Relaxed structures from a DFT study of interstitial He at the Lomer edge dislocation in C (Fd-3m)

They can include metastable forms and reference structures, such as a clean host or a free molecule. Learned potentials proposed many of the starting structures, and made any amorphous part.

The defect in the dipole's cell (C560He), relaxed in r2SCAN:
561
Lattice="12.608 -12.6352 -1.2587 12.6073 12.6352 1.2585 0 0 10.0687" pbc="T T T"
C 12.607 -11.272 0
C 13.98 -10.379 -0.001
C 11.47 -10.334 0
C 12.908 -7.665 -0.001
C 15.445 -7.688 -0.001
C 7.975 -7.566 0
C 10.436 -7.629 0
C 11.686 -6.757 0
C 14.189 -6.77 -0.001
C 16.751 -6.783 0
C 6.722 -6.732 0
C 9.223 -6.738 0
C 5.481 -4.229 0
C 7.962 -4.229 -0.001
C 10.398 -4.131 -0.001
C 12.864 -4.069 0
C 15.409 -4.034 0
C 18.013 -3.979 0.003
C 20.645 -3.979 0.003
C 6.722 -3.431 -0.001
C 4.309 -3.303 0
C 9.134 -3.303 -0.001
C 11.556 -3.189 -0.001
C 14.061 -3.147 0
C 16.643 -3.089 0.001
C 22.015 -3.09 0.001
C 19.329 -3.018 0.009
C 5.922 -0.846 -0.001
C 7.521 -0.846 -0.001
C 0.982 -0.471 0
C 3.494 -0.545 -0.001
C 9.948 -0.545 -0.001
C 12.461 -0.471 0
C 14.993 -0.422 0
C 23.665 -0.422 0
C 17.594 -0.307 0.002
C 21.064 -0.307 0.002
C 12.466 -12.159 1.258
C 14.065 -9.484 1.258
C 11.56 -9.441 1.258
C 12.867 -8.562 1.258
C 15.411 -8.601 1.258
C 10.399 -8.5 1.258
C 6.722 -5.898 1.258
C 9.223 -5.892 1.258
C 11.686 -5.874 1.258
C 14.189 -5.863 1.258
C 16.751 -5.855 1.259
C 19.329 -5.85 1.258
C 5.468 -5.064 1.258
C 7.975 -5.064 1.258
C 10.435 -5.001 1.258
C 12.907 -4.966 1.258
C 15.443 -4.946 1.258
C 18.031 -4.909 1.259
C 6.722 -2.623 1.258
C 4.376 -2.437 1.258
C 9.067 -2.437 1.258
C 11.466 -2.296 1.258
C 13.976 -2.252 1.258
C 16.579 -2.184 1.258
C 22.08 -2.184 1.259
C 19.329 -2.079 1.259
C 5.636 -1.673 1.258
C 7.807 -1.673 1.258
C 3.314 -1.432 1.258
C 10.129 -1.432 1.258
C 12.603 -1.359 1.258
C 15.136 -1.307 1.258
C 23.522 -1.307 1.258
C 17.769 -1.187 1.258
C 20.889 -1.187 1.258
C 5.167 1.19 1.258
C 8.276 1.19 1.258
C 2.533 1.311 1.258
C 10.91 1.311 1.258
C 13.444 1.363 1.258
C 15.917 1.438 1.259
C 22.741 1.438 1.259
C 18.243 1.676 1.257
C 20.415 1.676 1.257
C 6.721 2.075 1.258
C 3.974 2.185 1.258
C 9.468 2.185 1.258
C 12.071 2.256 1.258
C 14.581 2.302 1.258
C 16.982 2.441 1.258
C 21.676 2.441 1.258
C 19.329 2.626 1.258
C 5.426 4.904 1.258
C 8.017 4.904 1.258
C 10.606 4.947 1.258
C 13.143 4.97 1.258
C 15.615 5.006 1.258
C 18.075 5.07 1.259
C 6.721 5.846 1.258
C 9.299 5.852 1.258
C 11.861 5.865 1.258
C 14.364 5.878 1.258
C 16.828 5.897 1.258
C 15.652 8.505 1.258
C 10.642 8.601 1.259
C 13.186 8.566 1.258
C 14.494 9.446 1.258
C 11.99 9.488 1.258
C 12.607 -11.272 2.516
C 13.98 -10.379 2.516
C 11.47 -10.334 2.516
C 12.908 -7.665 2.516
C 15.445 -7.689 2.516
C 7.975 -7.566 2.516
C 10.436 -7.629 2.516
C 11.686 -6.757 2.516
C 14.189 -6.771 2.516
C 16.751 -6.784 2.516
C 6.722 -6.732 2.516
C 9.223 -6.739 2.516
C 5.481 -4.229 2.517
C 7.962 -4.229 2.517
C 10.398 -4.131 2.516
C 12.865 -4.069 2.516
C 15.41 -4.033 2.516
C 18.015 -3.973 2.516
C 20.644 -3.973 2.516
C 6.722 -3.431 2.517
C 4.309 -3.303 2.517
C 9.134 -3.303 2.517
C 11.557 -3.189 2.516
C 14.062 -3.148 2.516
C 16.646 -3.089 2.516
C 22.012 -3.089 2.516
C 19.329 -2.999 2.516
C 5.922 -0.847 2.517
C 7.521 -0.847 2.517
C 0.981 -0.472 2.517
C 3.494 -0.545 2.517
C 9.949 -0.545 2.517
C 12.462 -0.472 2.517
C 14.996 -0.423 2.516
C 23.662 -0.423 2.516
C 17.605 -0.311 2.516
C 21.054 -0.311 2.516
C 4.999 0.313 2.517
C 8.444 0.313 2.517
C 2.392 0.427 2.517
C 11.051 0.427 2.517
C 13.585 0.476 2.516
C 16.098 0.55 2.516
C 22.56 0.55 2.516
C 18.529 0.849 2.516
C 20.13 0.849 2.516
C 6.721 2.998 2.517
C 4.041 3.09 2.517
C 9.402 3.089 2.517
C 11.986 3.151 2.516
C 14.491 3.194 2.516
C 16.916 3.307 2.516
C 21.742 3.307 2.516
C 19.329 3.435 2.516
C 5.409 3.971 2.517
C 8.034 3.971 2.517
C 10.639 4.034 2.517
C 13.184 4.073 2.516
C 15.651 4.135 2.516
C 18.088 4.233 2.516
C 20.57 4.233 2.516
C 16.828 6.744 2.516
C 9.3 6.78 2.517
C 11.862 6.773 2.517
C 14.365 6.761 2.517
C 15.616 7.635 2.516
C 8.019 7.726 2.518
C 10.607 7.689 2.517
C 13.144 7.669 2.517
C 14.584 10.339 2.517
C 12.074 10.383 2.517
C 13.448 11.277 2.517
C 12.467 -12.159 3.775
C 14.065 -9.484 3.775
C 11.56 -9.441 3.775
C 12.867 -8.562 3.775
C 15.411 -8.601 3.775
C 10.4 -8.499 3.774
C 6.722 -5.898 3.775
C 9.223 -5.892 3.775
C 11.686 -5.874 3.775
C 14.188 -5.863 3.775
C 16.751 -5.855 3.774
C 19.329 -5.85 3.774
C 5.468 -5.064 3.775
C 7.975 -5.064 3.775
C 10.435 -5.001 3.775
C 12.907 -4.966 3.775
C 15.443 -4.946 3.775
C 18.031 -4.909 3.774
C 6.722 -2.623 3.775
C 4.376 -2.437 3.775
C 9.067 -2.437 3.775
C 11.466 -2.296 3.775
C 13.976 -2.253 3.775
C 16.579 -2.184 3.774
C 22.08 -2.184 3.774
C 19.329 -2.079 3.774
C 5.636 -1.673 3.775
C 7.807 -1.673 3.775
C 3.314 -1.432 3.775
C 10.129 -1.432 3.775
C 12.603 -1.359 3.775
C 15.136 -1.307 3.775
C 23.522 -1.307 3.775
C 17.769 -1.187 3.774
C 20.889 -1.187 3.774
C 5.167 1.19 3.775
C 8.276 1.19 3.775
C 2.533 1.311 3.775
C 10.91 1.311 3.775
C 13.444 1.363 3.775
C 15.917 1.438 3.774
C 22.741 1.438 3.774
C 18.243 1.676 3.776
C 20.415 1.676 3.776
C 6.721 2.075 3.775
C 3.974 2.185 3.775
C 9.468 2.185 3.775
C 12.071 2.256 3.775
C 14.581 2.302 3.774
C 16.982 2.441 3.775
C 21.676 2.441 3.775
C 19.329 2.626 3.775
C 5.426 4.904 3.775
C 8.017 4.904 3.775
C 10.606 4.946 3.775
C 13.143 4.97 3.775
C 15.615 5.006 3.774
C 18.075 5.07 3.774
C 6.721 5.846 3.775
C 9.3 5.852 3.775
C 11.862 5.864 3.775
C 14.365 5.878 3.775
C 16.828 5.897 3.775
C 15.652 8.505 3.775
C 10.641 8.602 3.775
C 13.186 8.566 3.775
C 14.493 9.446 3.775
C 11.988 9.488 3.775
C 12.607 -11.272 5.033
C 13.98 -10.379 5.034
C 11.471 -10.333 5.033
C 12.908 -7.665 5.034
C 15.445 -7.688 5.033
C 7.975 -7.565 5.033
C 10.436 -7.629 5.033
C 11.686 -6.757 5.033
C 14.189 -6.77 5.034
C 16.751 -6.783 5.033
C 6.722 -6.732 5.033
C 9.223 -6.738 5.033
C 5.481 -4.229 5.034
C 7.962 -4.229 5.034
C 10.398 -4.131 5.034
C 12.864 -4.069 5.033
C 15.409 -4.034 5.033
C 18.013 -3.979 5.03
C 20.645 -3.979 5.03
C 6.722 -3.432 5.034
C 4.309 -3.303 5.034
C 9.134 -3.303 5.034
C 11.556 -3.189 5.034
C 14.061 -3.148 5.033
C 16.643 -3.089 5.032
C 22.015 -3.09 5.032
C 19.329 -3.018 5.024
C 5.922 -0.847 5.034
C 7.521 -0.847 5.034
C 0.982 -0.471 5.034
C 3.494 -0.545 5.034
C 9.948 -0.545 5.034
C 12.461 -0.471 5.033
C 14.993 -0.422 5.033
C 23.665 -0.422 5.033
C 17.594 -0.307 5.031
C 21.064 -0.307 5.031
C 4.999 0.313 5.034
C 8.444 0.312 5.034
C 2.392 0.427 5.034
C 11.051 0.427 5.034
C 13.584 0.476 5.033
C 16.095 0.552 5.031
C 22.563 0.552 5.031
C 18.527 0.849 5.037
C 20.131 0.849 5.037
C 6.721 2.998 5.034
C 4.041 3.09 5.034
C 9.402 3.089 5.034
C 11.986 3.151 5.034
C 14.491 3.194 5.033
C 16.914 3.309 5.032
C 21.744 3.309 5.032
C 19.329 3.438 5.032
C 5.409 3.971 5.034
C 8.034 3.971 5.034
C 10.639 4.034 5.034
C 13.184 4.073 5.033
C 15.65 4.136 5.033
C 18.087 4.235 5.032
C 20.571 4.235 5.032
C 16.828 6.744 5.033
C 9.3 6.78 5.033
C 11.862 6.772 5.033
C 14.365 6.761 5.033
C 15.616 7.634 5.033
C 8.019 7.726 5.032
C 10.607 7.689 5.033
C 13.144 7.669 5.033
C 14.584 10.339 5.034
C 12.074 10.383 5.033
C 13.448 11.277 5.034
C 12.468 -12.159 6.292
C 14.065 -9.484 6.292
C 11.56 -9.441 6.292
C 12.867 -8.562 6.292
C 15.412 -8.601 6.292
C 10.4 -8.498 6.292
C 6.722 -5.898 6.292
C 9.223 -5.892 6.292
C 11.686 -5.874 6.292
C 14.189 -5.862 6.292
C 16.751 -5.855 6.292
C 19.329 -5.85 6.292
C 5.468 -5.065 6.292
C 7.975 -5.065 6.292
C 10.434 -5.001 6.292
C 12.907 -4.966 6.292
C 15.444 -4.946 6.292
C 18.031 -4.909 6.291
C 6.721 -2.623 6.292
C 4.376 -2.437 6.292
C 9.067 -2.437 6.292
C 11.465 -2.296 6.292
C 13.972 -2.252 6.292
C 16.566 -2.183 6.289
C 22.092 -2.183 6.289
C 19.33 -2.12 6.264
C 5.636 -1.673 6.292
C 7.807 -1.674 6.292
C 3.314 -1.433 6.292
C 10.128 -1.432 6.292
C 12.601 -1.359 6.292
C 15.13 -1.307 6.291
C 23.529 -1.307 6.291
C 17.735 -1.184 6.28
C 20.923 -1.185 6.28
C 5.167 1.19 6.292
C 8.276 1.19 6.292
C 2.533 1.311 6.292
C 10.91 1.311 6.292
C 13.443 1.364 6.292
C 15.916 1.441 6.29
C 22.742 1.441 6.29
C 18.239 1.687 6.291
C 20.419 1.687 6.291
C 6.721 2.075 6.292
C 3.974 2.185 6.292
C 9.468 2.185 6.292
C 12.071 2.256 6.292
C 14.58 2.302 6.292
C 16.979 2.446 6.29
C 21.679 2.446 6.29
C 19.329 2.634 6.29
C 5.426 4.904 6.292
C 8.017 4.904 6.292
C 10.606 4.947 6.292
C 13.143 4.97 6.292
C 15.615 5.006 6.292
C 18.075 5.07 6.292
C 6.721 5.846 6.292
C 9.3 5.852 6.292
C 11.862 5.865 6.292
C 14.364 5.878 6.292
C 16.828 5.897 6.292
C 15.653 8.504 6.292
C 10.642 8.601 6.291
C 13.186 8.566 6.292
C 14.494 9.446 6.292
C 11.99 9.488 6.292
C 8.019 7.726 7.55
C 12.607 -11.272 7.551
C 13.98 -10.379 7.551
C 11.471 -10.333 7.551
C 12.908 -7.665 7.551
C 15.445 -7.688 7.551
C 7.975 -7.565 7.551
C 10.436 -7.629 7.551
C 11.686 -6.757 7.551
C 14.189 -6.77 7.551
C 16.751 -6.783 7.551
C 6.722 -6.732 7.551
C 9.223 -6.738 7.551
C 5.481 -4.229 7.551
C 7.962 -4.229 7.551
C 10.398 -4.131 7.551
C 12.864 -4.069 7.551
C 15.409 -4.033 7.551
C 18.014 -3.977 7.551
C 20.644 -3.978 7.551
C 6.722 -3.432 7.551
C 4.309 -3.303 7.551
C 9.133 -3.303 7.551
C 11.556 -3.189 7.551
C 14.06 -3.147 7.551
C 16.642 -3.086 7.551
C 22.016 -3.087 7.551
C 19.329 -3.02 7.551
He 19.329 -0.867 7.551
C 5.922 -0.847 7.551
C 7.521 -0.847 7.551
C 0.983 -0.471 7.551
C 3.495 -0.545 7.551
C 9.948 -0.545 7.551
C 12.46 -0.471 7.551
C 14.989 -0.421 7.551
C 23.669 -0.421 7.551
C 17.563 -0.287 7.551
C 21.095 -0.288 7.551
C 4.999 0.313 7.551
C 8.444 0.312 7.551
C 2.392 0.427 7.551
C 11.05 0.427 7.551
C 13.583 0.476 7.551
C 16.092 0.553 7.551
C 22.566 0.553 7.551
C 18.507 0.88 7.551
C 20.151 0.88 7.551
C 6.721 2.998 7.551
C 4.041 3.09 7.551
C 9.402 3.09 7.551
C 11.986 3.151 7.551
C 14.491 3.194 7.551
C 16.914 3.31 7.551
C 21.744 3.31 7.551
C 19.329 3.44 7.551
C 5.409 3.971 7.551
C 8.034 3.971 7.551
C 10.639 4.034 7.551
C 13.184 4.073 7.551
C 15.65 4.137 7.551
C 18.087 4.236 7.551
C 20.571 4.236 7.551
C 16.828 6.744 7.551
C 9.3 6.781 7.55
C 11.862 6.773 7.551
C 14.365 6.761 7.551
C 15.616 7.634 7.551
C 10.607 7.689 7.551
C 13.144 7.669 7.551
C 14.585 10.339 7.551
C 12.078 10.383 7.55
C 13.449 11.276 7.551
C 12.467 -12.159 8.81
C 14.065 -9.484 8.809
C 11.56 -9.441 8.81
C 12.867 -8.562 8.81
C 15.412 -8.601 8.809
C 10.4 -8.499 8.81
C 6.722 -5.898 8.81
C 9.223 -5.892 8.81
C 11.686 -5.874 8.81
C 14.189 -5.862 8.809
C 16.751 -5.855 8.81
C 19.329 -5.85 8.81
C 5.468 -5.064 8.81
C 7.975 -5.064 8.81
C 10.434 -5.001 8.81
C 12.907 -4.966 8.809
C 15.444 -4.946 8.81
C 18.031 -4.909 8.81
C 6.721 -2.623 8.809
C 4.376 -2.437 8.81
C 9.067 -2.437 8.809
C 11.465 -2.296 8.809
C 13.972 -2.252 8.81
C 16.566 -2.183 8.812
C 22.092 -2.183 8.812
C 19.33 -2.12 8.838
C 5.636 -1.673 8.809
C 7.807 -1.674 8.809
C 3.314 -1.433 8.81
C 10.128 -1.432 8.809
C 12.601 -1.359 8.809
C 15.13 -1.307 8.81
C 23.529 -1.307 8.81
C 17.735 -1.184 8.821
C 20.923 -1.185 8.821
C 5.167 1.19 8.809
C 8.276 1.19 8.809
C 2.533 1.311 8.809
C 10.91 1.311 8.809
C 13.443 1.364 8.81
C 15.916 1.441 8.811
C 22.742 1.441 8.811
C 18.239 1.687 8.811
C 20.419 1.687 8.811
C 6.721 2.075 8.809
C 3.975 2.185 8.809
C 9.468 2.185 8.809
C 12.071 2.256 8.81
C 14.58 2.302 8.81
C 16.979 2.446 8.812
C 21.679 2.446 8.812
C 19.329 2.634 8.812
C 5.426 4.904 8.809
C 8.017 4.904 8.809
C 10.606 4.947 8.809
C 13.143 4.97 8.81
C 15.615 5.006 8.81
C 18.075 5.07 8.81
C 6.721 5.846 8.809
C 9.299 5.852 8.809
C 11.861 5.865 8.809
C 14.364 5.879 8.81
C 16.828 5.897 8.81
C 15.653 8.504 8.809
C 10.641 8.602 8.809
C 13.187 8.566 8.809
C 14.494 9.446 8.809
C 11.99 9.488 8.809
C 4.999 0.313 10.068
C 8.444 0.313 10.068
C 2.392 0.427 10.068
C 11.051 0.427 10.068
C 13.584 0.476 10.068
C 16.095 0.552 10.07
C 22.563 0.552 10.07
C 18.527 0.849 10.065
C 20.131 0.849 10.065
C 6.721 2.998 10.068
C 4.041 3.09 10.068
C 9.402 3.09 10.068
C 11.986 3.151 10.068
C 14.491 3.194 10.069
C 16.914 3.309 10.07
C 21.744 3.309 10.069
C 19.329 3.438 10.07
C 5.409 3.971 10.068
C 8.034 3.971 10.068
C 10.639 4.034 10.068
C 13.184 4.073 10.068
C 15.65 4.136 10.069
C 18.087 4.235 10.069
C 20.571 4.235 10.069
C 16.828 6.744 10.068
C 9.3 6.781 10.068
C 11.862 6.773 10.068
C 14.365 6.761 10.068
C 15.616 7.634 10.068
C 8.019 7.726 10.069
C 10.607 7.689 10.068
C 13.144 7.669 10.068
C 14.585 10.339 10.068
C 12.078 10.383 10.068
C 13.449 11.276 10.068
